{"compound": "Ir2V", "space_group": "Pnma, orthorhombic", "system": "ion: V, by: vacancy, directions: 1", "method": "a learned potential (on structures that it relaxed and DFT didn't)", "diffusion barrier of vanadium vacancies along the easiest route, computed with a machine-learning force field (MLFF) [eV]": 1.86}